| Formula | Symmetry | Functional | Computed band-gap energy [eV] | expt. |
|---|---|---|---|---|
| Cs2Ba2O3 | P2_1/c | HSE06 | 2.84 | - |
| InSiS3 | P-31m | HSE06 | 2.56 | - |
| scheelite CaWO4 | - | HSE06 | 5.71 | - |
| F | Cmce | evGW0 | 11.32 | - |
| cyclodecasulfur (S) | C2/c | HSE06 | 2.96 | S (orthorhombic, Fddd): band gap 2.6 eV |
| Ba4SrO5 | R-3m | HSE06 | 3.50 | - |
| α-Ga2O3 | R-3c | HSE06 | 4.64 | band gap 5.1 eV (α, corundum) |
| Ba2SnSe3F2 | Pnma | r2SCAN+rVV10 | 2.19 | Ba2SnSe3F2 (orthorhombic): band gap 2.49 eV |
| Pb3Ti2O7 | I4/mmm | r2SCAN+rVV10 | 1.78 | - |
| Ca2SbH | P4/nmm | HSE06 | 1.00 | - |
| TlPaO3 | Fd-3m | HSE06 | 2.07 | - |
| Ca4ZrN4 | P-1 | HSE06 | 2.15 | - |